First-principles data

CuClI (#12), isolated sheet, layer count 1; rev-vdW-DF2; density of states within about 0.2 eV of the Fermi level 0.752 states/eV per atom
La4CSe3 (#13), (010)-oriented surface, 8.4 Å thick film; MS-PBEl; density of states within about 0.2 eV of the Fermi level 0.431 states/eV per atom
FeCoPt4Ni4 (#99), (110)-oriented surface, 3.8 Å thick film; HSE06; density of states within about 0.2 eV of the Fermi level 0.305 states/eV per atom; largest spin moment on one atom 3.580 μB
AgSn2Bi (#63), (001)-oriented surface, 17.1 Å thick film; HSE06; density of states within about 0.2 eV of the Fermi level 0.396 states/eV per atom
Ca4PtAu (#15), (001)-oriented surface, 10.9 Å thick film; r²SCAN; density of states within about 0.2 eV of the Fermi level 0.629 states/eV per atom
Sc6GeTe5 (#12), (010)-oriented surface, 18.3 Å thick film; LDA; density of states within about 0.2 eV of the Fermi level 0.713 states/eV per atom
HfZrO (#156), (11-20)-oriented surface, 4.8 Å thick film; HSE06; density of states within about 0.2 eV of the Fermi level 0.489 states/eV per atom
RuNi (P3m1), (11-20) surface, 3.9 Å film; GGA-PBEsol; density of states within about 0.2 eV of the Fermi level 1.708 states/eV per atom; spin polarisation near the Fermi level -19.74 %; largest spin moment on one atom 0.707 μB
K2N2F (#12); GGA-PBEsol; density of states within about 0.2 eV of the Fermi level 0.452 states/eV per atom; shear modulus (Hill average) 14.02 GPa; Young's modulus (Hill average) 35.76 GPa; Poisson's ratio (Hill average) 0.276; longitudinal speed of sound in a polycrystal 4.434 km/s; transverse speed of sound in a polycrystal 2.468 km/s
Y6GaSn2 (#189), (10-10)-oriented surface, 14.2 Å thick film; optB88-vdW; density of states within about 0.2 eV of the Fermi level 1.502 states/eV per atom
Zr3Ru2NiGa3 (#189), (10-10)-oriented surface, 12.3 Å thick film; r²SCAN; density of states within about 0.2 eV of the Fermi level 0.669 states/eV per atom
FeSi2 (P4/mmm), (001) surface, 20.4 Å film; LDA; density of states within about 0.2 eV of the Fermi level 0.461 states/eV per atom